PBE run on monoclinic HfGeSiS6 in P2 finished: E_form = -0.54 eV per atom